First-principles data

crystal & space group & system & functional & remark & result \\
\hline
3R-molybdenum diselenide & R3m, no. 160 & uniaxial strain ε = -3% along [11-20] & GFN1-xTB (tight binding) & doubtful: it relaxed to a cell whose proportions differ from the given one's by over 8% & minimum optical phonon frequency ω_min at the Γ point (imaginary modes negative) 130.1 1/cm \\
BF4H3O & P-1, no. 2 & under 1.5 GPa pressure & r²SCAN+D3(BJ) & - & minimum optical phonon frequency ω_min at the Γ point (imaginary modes negative) 90.42 1/cm \\
RbSc2F7 (rubidium scandium fluoride) & Cmmm, no. 65 & - & DFT-PBEsol & - & minimum optical phonon frequency ω_min at the Γ point (imaginary modes negative) 67.76 1/cm; ε∞ (isotropic average) 2.489; polarization-averaged long-wavelength refractive index 1.578 \\
ordered Sc0.25In0.25Al0.5N & P-4m2, no. 115 & under 15 GPa pressure & PET-OMat-S+D3(BJ) (machine-learned potential) & - & minimum optical phonon frequency ω_min at the Γ point (imaginary modes negative) 104.2 1/cm; orientation-averaged phonon thermal conductivity at room temperature 56.29 W/(m·K); lattice contribution to the thermal conductivity normal to the c axis at room temperature 75.58 W/(m·K); c-axis κ_lat at room temperature 17.70 W/(m·K); directionally averaged lattice thermal conductivity at room temperature without isotope scattering 56.47 W/(m·K) \\
Heusler Co2GaTa & - & -3.6% (001) biaxial strain, out-of-plane dimension fixed & DFT-r2SCAN & - & minimum optical phonon frequency ω_min at the Γ point (imaginary modes negative) 202.3 1/cm \\
V-Cr compound V2Cr3 & I4/mmm, no. 139 & - & DFT-PBEsol & - & minimum optical phonon frequency ω_min at the Γ point (imaginary modes negative) 138.4 1/cm \\
S2TeZn3 & Imm2, no. 44 & - & DFT-r2SCAN & - & minimum optical phonon frequency ω_min at the Γ point (imaginary modes negative) 67.89 1/cm; orientation-averaged phonon thermal conductivity at room temperature 16.29 W/(m·K); directionally averaged lattice thermal conductivity at room temperature without isotope scattering 17.53 W/(m·K) \\
KNa2BiBr6 & R3 & +1.6% biaxial strain in the (0001) plane, other dimensions held & DFT-PBEsol & - & minimum optical phonon frequency ω_min at the Γ point (imaginary modes negative) 41.02 1/cm \\
AlB2-type zirconium diboride & P6/mmm, no. 191 & under biaxial strain of -0.5% in the (10-10) plane & DFT-r2SCAN & - & minimum optical phonon frequency ω_min at the Γ point (imaginary modes negative) 457.3 1/cm \\
Y-Au-Zn compound Y2Au3Zn & R-3m, no. 166 & - & MACE-MPA-0 (machine-learned potential) & - & minimum optical phonon frequency ω_min at the Γ point (imaginary modes negative) -31.41 1/cm \\
Ga3AlN4 & R3m & +1.6% uniaxial strain along [11-20], other dimensions held & DFT-r2SCAN & - & minimum optical phonon frequency ω_min at the Γ point (imaginary modes negative) 107.9 1/cm \\
Zr-Au-Cu-Zn compound ZrAuCuZn & F-43m, no. 216 & - & HSEsol & - & minimum optical phonon frequency ω_min at the Γ point (imaginary modes negative) 105.8 1/cm \\